compound; system; method; remark; cleavage work within the iridium, leaving the interfacial iridium layer attached [J/m2]
the coincidence interface of Ir(111) with bcc Ta(110); matched at 6:5 surface cells, rotated by 19.5°, Ta strained by 0.8% and -1.3%; RPBE; "not checked against measurements; an idealized interface"; 2.92
coincidence interface of Ir(111) with TiN(001); near-coincidence 16:11 cell, rotated through 4.3°, TiN layer under 3.6% and 0.3% in-plane strain; r2SCAN+rVV10; "not checked against measurements; an idealized interface; the partner is strained, as a thick film wouldn't be; a lower structure may exist"; 4.89